DFT results

Task: estimate the optB88-vdW//r2SCAN+rVV10 result for the reaction Ge-H* + MoF6 → Ge-F* + MoHF5 on Ge(100)-(2×1), with one H on each dimer atom (1.28 nm² cell) (remark: r2SCAN+rVV10 missed its lab check on barriers; a higher saddle may lie on the way; the path was followed in a higher electronic state).
Answer: transition-state energy (relative to the separated reactants) 0.22 eV